transition-state theory on ωB97M-V//r²SCAN+rVV10 run on methylated amorphous SiO2 as a model for SiOCH, with 2.8 Si–CH3 nm⁻² and 1.4 OH nm⁻², reaction O-H* + Ru(acac)2(CO)2 → O-Ru(acac)(CO)2* + Hacac (Ru(acac)2(CO)2 = bis(acetylacetonato)dicarbonylruthenium) at a full inhibitor layer of (dimethylamino)trimethylsilane (bound by SiMe3(NMe2) + H* → SiC3H9* + C2H7N; 0.7 per nm²), lateral cell area 1.45 nm², under 10 Pa of gas (remark: not checked against measurements; one patch of a glass that a learned potential made; the slab may have a lower form; with estimated vibrations) finished: Arrhenius activation energy of desorption of the gaseous product (250 °C) = 1.28 eV, log10 of the rate constant of desorption of the gaseous product in s⁻¹ (250 °C) = 6.5
transition-state theory on optB88-vdW//r²SCAN+rVV10 run on amorphous HfO2 film surface with an areal OH density of 6.7/nm², reaction O-H* + HfCp2Me2 → O-Hf(C5H5)2Me* + CH4 (HfCp2Me2 = bis(cyclopentadienyl)dimethylhafnium) at a full inhibitor layer of butanethiol (bound by BuSH + OH* → C4H9S* + H2O; 3.3 per nm²), less one molecule per cell,, lateral cell area 1.19 nm², under 10 Pa of gas (remark: not checked against measurements; one patch of a glass that a learned potential made; with estimated vibrations) finished: Arrhenius activation energy of desorption of the gaseous product (250 °C) = 0.06 eV, log10 of the rate constant of desorption of the gaseous product in s⁻¹ (250 °C) = 12.3